{"compound": "COSe", "space_group": "R3m, #160", "system": "with the lattice vectors of COS", "method": "rVV10", "elastic constant C33 [GPa]": 75.85, "elastic constant C44 [GPa]": 4.48, "Poisson's ratio (Hill average)": 0.299}